Computed values

V_O with NH added near the interface between amorphous Al2O3 and β-Ga2O3(-201), d_int = 1.1 Å (in a-Al2O3, from interface #1)
functional: HSE06
remark: one site in one model; a lower structure may be missing; the passivant doesn't stay bonded at the defect; its depth differs with its charge; not checked against measurements
NH binding energy (positive = bound) vs. the free radical, charge state +2 before and after: 2.74 eV

TiC (titanium carbide) (Fm-3m, No. 225), Cd interstitial (Cd_i)
functional: r2SCAN
remark: not checked against measurements; it pushes an atom of C off its site
dissolution energy of Cd, referenced to bulk Cd: 8.57 eV

diffusion of the O self-interstitial along the (100) twin boundary in monoclinic HfO2, q = -2
functional: PBEsol
remark: the same calculation in r2SCAN missed its lab check; no finite-size charge correction
migration energy along [010]: 0.61 eV
migration energy along [001]: 0.20 eV
migration barrier along the easiest direction, referenced to bulk: -0.02 eV

Fe on Ga's site near the interface of amorphous Al2O3 on amorphous InGaZnO4, 0.4 Å into the amorphous InGaZnO4 from interface 2, at a site bonded to 5 O
functional: r2SCAN
remark: one site in one model; the glass itself may hold the carrier
trap energy E_T − E_V for the +1/0 transition, with respect to the a-InGaZnO4 valence band: 0.91 eV

H-passivated Si(111) (initially one H per top-layer Si) with HF added at a coverage of 5.2 nm⁻², recoil ejection of F from the surface, T = 0 K, cell area A = 1.15 nm², E_recoil = 8.741 eV, outward and ⊥ surface, outermost F bound to 1 surface Si, single trajectory
functional: r2SCAN molecular dynamics
restoring force F acting on the recoiling F atom at 71.68 fs: 0.34 eV/Å

hexagonal lanthanum oxide, F-Hf pair (FO–HfLa), charge +2, on the O site with 6 La at 2.73 Å, atom: F with 5 La at 2.64 to 2.76 Å, 6 O at 2.96 to 3.19 Å and 1 Hf at 3.24 Å, part of the defect
functional: HSE06 ΔSCF on r2SCAN geometries
remark: such values missed their lab check, which had only other elements
F 1s core-level binding energy shift relative to substitutional F on the O site in charge state +1: -0.14 eV

β-phase Si3N4 (0001) surface functionalized with NH2 at 6.0 groups/nm² and NH at 6.0 groups/nm², etch step (*N)2(*NH)SiF + HF(g) + H2O(g) → (*N)2SiF2···*NH2 + H2O(g) (HF adding across the Si-N back bond (to *NH), with H2O as the proton's relay; biaxially strained by -2%), supercell cross-section 1.44 nm²
functional: HSE06-D3(BJ)//r2SCAN+rVV10
remark: r2SCAN+rVV10 missed its lab check on barriers; other bonds change too
energy barrier from the adsorbed reactants to the transition state: 1.42 eV
saddle-point energy relative to the separated-reactant asymptote: 0.13 eV
activation barrier in the backward direction from an intermediate: 0.79 eV
overall energy barrier (largest increase from any state to a subsequent one, including desorption): 1.60 eV

oxidation of the SiH3-H Si-H bond by H2O2 in F⁻-containing aqueous solution, +3 explicit H2O, [etchant] = 1 mol/L, preassociated, alternative to the lowest path, stepwise oxidation
functional: LC-ωPBE-D3(BJ)/SMD//B3LYP-D4
remark: this method missed its lab check
overall free-energy barrier ΔG‡ (25 °C, largest climb from the reactants or any earlier minimum): 155.5 kJ/mol

amorphous In-Zn-O with In:Zn = 5:1, Zn atom (bonded to 4 O; 3.83 Å from the defect) at an O vacancy (charge 0; the missing O was bonded to 3 In; nearest metals In at 1.7 Å, In at 1.8 Å, In at 2.1 Å, In at 3.5 Å and In at 3.8 Å)
functional: HSE06 on r2SCAN geometries
remark: such values missed their lab check; a learned potential made the glass; it may ionize in a larger cell; the sign means little, as η is near 1
QCC C_Q for Zn-67: -16.3 MHz

cubic gallium arsenide, N-Sn pair (NAs–SnGa), charge 0, C3v symmetry, local vibrational mode: the highest of 2, 2-fold degenerate
functional: r2SCAN
harmonic ¹⁴N → ¹⁵N isotope shift for the defect N atom: -14.8 cm^-1

BN (boron nitride) (F-43m, No. 216), S-vacancy pair (SN–VB), q = -1, S = 1/2, approximately C_3v symmetry
functional: r2SCAN on HSE06 geometries
total spin population on the B atoms: 0.06 electrons
total spin population on the N atoms: 0.63 electrons
total spin population on the S atoms: 0.31 electrons

amorphous Ga-Zn oxide (Ga:Zn = 5:1), O atom (bonded to 3 Ga; 3.54 Å from the defect) at an O vacancy holding one H (charge +1; as H on metal; the missing O was bonded to 3 Ga; nearest metals Ga at 1.8 Å, Ga at 1.8 Å, Ga at 2.0 Å, Zn at 2.9 Å and Ga at 3.0 Å)
functional: LAK on r2SCAN geometries
remark: such values missed their lab check; a learned potential made the glass; the sign means little, as η is near 1
C_Q (e²qQ/h) of ¹⁷O: 3.42 MHz

alpha-quartz silica (P3221, No. 154), F-Hf pair (FO–HfSi), charge 0, spin 1/2, about C1 symmetry, nucleus: F with 1 Hf at 1.99 Å and 1 Si at 2.18 Å, part of the defect, 2.18 Å from the atom with the most spin
functional: HSE06
remark: this charge is never the stable one
net spin within the atom's Voronoi cell: 0.131 electrons
N_s↑ − N_s↓ in the atom's PAW sphere: 0.005 electrons
PAW-sphere p spin population of the atom: 0.088 electrons

MoBr2* + H* → MoBr* + HBr* on the Si-terminated (10-11) surface of hexagonal MoSi2
functional: optB88-vdW//rev-vdW-DF2
remark: the same calculation in rev-vdW-DF2 missed its lab check
activation energy relative to the separately adsorbed reactants: 1.27 eV

molybdenite (molybdenum disulfide) (P63/mmc, No. 194), C-C pair (CS–CS), 2H polytype, at the measured lattice, charge 0, D3h symmetry, local vibrational mode: the 4th highest of 5, shared by the defect's C and C
functional: r2SCAN
vibrational frequency in the harmonic approximation: 529 cm^-1
ω_harm (both defect ¹²C → ¹³C): 513 cm^-1

inward P transport at the C54-TiSi2(131) surface terminated by both Si and Ti, Miller indices for a < b < c, phosphorus at 1.4 atoms/nm², surface-to-subsurface, from the lowest-energy surface site to the lowest-energy site 0–2.15 Å deep
functional: rev-vdW-DF2 + harmonic transition-state theory
remark: not checked against measurements; the saddle leads to a state with a displaced host atom
log₁₀[k(200 °C)/s⁻¹]: -29.1
log₁₀[k(300 °C)/s⁻¹]: -21.8
log₁₀[k(400 °C)/s⁻¹]: -16.7